DFT results

| compound | space group | case | experiment | method | remark | result |
|---|---|---|---|---|---|---|
| β-CSi | - | Fe(Si), 1 in every 27 substituted | undoped CSi (3C, F-43m): band gap 2.39 eV (298 K) | HSE06 | - | calculated widest gap near the Fermi level 1.938 eV; calculated gap between filled and empty levels 1.938 eV |
| Cd5Mg2STe6 | #8 | - | - | r2SCAN+SOC | - | calculated widest gap near the Fermi level 1.215 eV; calculated gap between filled and empty levels 1.215 eV |
| Ga2Ge2O7 | #14 | Cr(Ge), 1 in every 8 substituted | - | r2SCAN | - | calculated widest gap near the Fermi level 1.715 eV; calculated gap between filled and empty levels 1.715 eV |
| N6Zn | #5 | Au(Zn), 12.5% Au doping | - | HSE06 | - | calculated widest gap near the Fermi level 2.466 eV; calculated gap between filled and empty levels 1.530 eV; net spin moment of the cell 1 μB; largest spin moment on one atom 0.435 μB |
| ordered Mg0.25Cd0.5Zn0.25O | #8 | N(O) (site 6 of 8), 6.25% N doping | - | HSE06 | - | calculated widest gap near the Fermi level 1.778 eV; calculated gap between filled and empty levels 1.778 eV; net spin moment of the cell 1 μB; largest spin moment on one atom 0.679 μB |
| InAl2BP4 | Cm | - | - | PBEsol | - | calculated widest gap near the Fermi level 0.450 eV; calculated gap between filled and empty levels 0.450 eV |
| FeNbO6Sr2 | #14 | - | FeNbO6Sr2 (cubic double perovskite, Fm-3m): band gap 2.06 eV | HSE06 | not the ground state | calculated widest gap near the Fermi level 2.726 eV; calculated gap between filled and empty levels 2.726 eV; largest spin moment on one atom 4.233 μB |
| Cs3KAu2P2 | Pm | neutral Li interstitial, 32-atom cell | - | r2SCAN | - | calculated widest gap near the Fermi level 1.121 eV; calculated gap between filled and empty levels 0.000 eV |
| zinc-blende InSb | F-43m | - | band gap 0.18 eV (sphalerite, at Γ) | HSE06 | - | calculated widest gap near the Fermi level 0.426 eV; calculated gap between filled and empty levels 0.426 eV |
| CsK2Cu3Sb2 | R-3m | neutral Cu vacancy, 32-atom cell | - | HSE06 | - | calculated widest gap near the Fermi level 0.984 eV; calculated gap between filled and empty levels 0.000 eV |
| ilmenite-type O3SiZn | #148 | Ni(Zn), 1 in every 8 substituted | - | r2SCAN | - | calculated widest gap near the Fermi level 3.247 eV; calculated gap between filled and empty levels 3.247 eV |
| Cd2Rb2SSe2 | #12 | neutral V(Cd), supercell of 28 atoms | - | HSE06 | doubtful: the moment doesn't fit the electron count, so bands are partly filled on this k-mesh | calculated widest gap near the Fermi level 1.745 eV; calculated gap between filled and empty levels 0.000 eV; net spin moment of the cell 1 μB; largest spin moment on one atom 0.463 μB |
| Cl3TlZn | #12 | - | - | HSE06 | - | calculated widest gap near the Fermi level 4.991 eV; calculated gap between filled and empty levels 4.991 eV |
| CdGa4Sb4Se | #8 | As(Se), 1 in every 4 substituted | - | HSE06 | - | calculated widest gap near the Fermi level 0.751 eV; calculated gap between filled and empty levels 0.000 eV |
| As3S6Sc | #11 | O(S) (site 2 of 6), 1 in every 24 substituted | - | HSE06+D3(BJ) | - | calculated widest gap near the Fermi level 1.337 eV; calculated gap between filled and empty levels 1.337 eV |
| LaN4NbSr2 | #31 | - | - | MS2 | - | calculated widest gap near the Fermi level 1.932 eV; calculated gap between filled and empty levels 1.932 eV |
| Mg2MnO3 | #12 | - | - | r2SCANh | - | calculated widest gap near the Fermi level 3.800 eV; calculated gap between filled and empty levels 3.800 eV; largest spin moment on one atom 4.400 μB |
| Cs2CuAuBr6 | I4/mmm | Rb substituting for Cs, 1 in 8 | - | HISS | - | calculated widest gap near the Fermi level 2.247 eV; calculated gap between filled and empty levels 1.955 eV |
| O6S2Sr | - | Cl(S) in a sheet, 7.14% Cl doping | - | HISS | - | calculated widest gap near the Fermi level 3.451 eV; calculated gap between filled and empty levels 3.451 eV; net spin moment of the cell 1 μB; largest spin moment on one atom 0.146 μB |
| KPtRbTe2 | #44 | Cs(Rb), 1 in every 8 substituted | - | evGW0@r2SCAN | - | calculated widest gap near the Fermi level 2.072 eV; calculated gap between filled and empty levels 2.072 eV |
| pseudobrookite-type MgO5Ti2 | - | W(Mg), 1 in every 6 substituted | undoped MgO5Ti2 (Cmcm): band gap 3.6 eV (298 K) | HISS | - | calculated widest gap near the Fermi level 3.051 eV; calculated gap between filled and empty levels 1.086 eV; net spin moment of the cell 4 μB |
| Al3InN6Sc2 | #164 | - | - | optPBE-vdW | - | calculated widest gap near the Fermi level 1.279 eV; calculated gap between filled and empty levels 1.279 eV |
| In2Al2BAs5 | R3m | Ge substituting for In (site 2 of 2), 1 in 8 | - | HSE06 | - | calculated widest gap near the Fermi level 0.301 eV; calculated gap between filled and empty levels 0.000 eV |
| CdSe | Pmmn | - | CdSe (hexagonal, P63mc): band gap 1.7 eV | evGW0@r2SCAN | - | calculated widest gap near the Fermi level 1.462 eV; calculated gap between filled and empty levels 1.462 eV |
| Mo4S7Te | P3m1 | neutral Mo vacancy (site 3 of 4), 36-atom cell | - | LDA | - | calculated widest gap near the Fermi level 0.432 eV; calculated gap between filled and empty levels 0.432 eV |
| ordered AlP0.25As0.75 | #121 | neutral Al(P), supercell of 64 atoms | - | HSE06+SOC | - | calculated widest gap near the Fermi level 0.403 eV; net spin moment of the cell 1.994 μB; largest spin moment on one atom 0.165 μB; largest orbital moment on one atom, in size 0.079 μB |
| ordered Mg0.125Cd0.5Zn0.375S | #8 | neutral Zn(Cd) (site 3 of 4), supercell of 32 atoms | - | r2SCAN | - | calculated widest gap near the Fermi level 2.086 eV; calculated gap between filled and empty levels 2.086 eV |
| FLuO3Se | #11 | H(O) (3-fold site), 1 in every 12 substituted | - | HSE06 | - | calculated widest gap near the Fermi level 2.117 eV; calculated gap between filled and empty levels 2.117 eV; net spin moment of the cell 1 μB |
| ordered Hg0.25Zn0.75S | #6 | P(S) (site 3 of 4), 1 in every 16 substituted | - | HSE06 | - | calculated widest gap near the Fermi level 2.155 eV; calculated gap between filled and empty levels 0.000 eV |
| ordered Cd0.25Zn0.75S0.625Se0.375 | #156 | neutral V(S) (site 3 of 5), supercell of 48 atoms | - | r2SCAN | - | calculated widest gap near the Fermi level 1.303 eV; calculated gap between filled and empty levels 1.303 eV |
| AgSe9Zn8 | #1 | pair in the close arrangement | - | r2SCAN | - | calculated widest gap near the Fermi level 1.552 eV; calculated gap between filled and empty levels 0.000 eV |
| Ca5Ge3O11 | #2 | Ga(Ge) (site 2 of 3), 1 in every 6 substituted | - | DD-r2SCANH | doubtful | calculated widest gap near the Fermi level 4.364 eV |